Computed values

single Au atom adsorbed on monolayer hexagonal BN | r2SCAN+rVV10 | distance to the nearest B atom (at the easiest hop's saddle) 2.50 Å | height above the clean surface's outermost atom (at the easiest hop's saddle) 2.55 Å | Bader charge (at the easiest hop's saddle) -0.06 e | magnitude of its Hirshfeld spin moment (at the easiest hop's saddle) 0.81 μB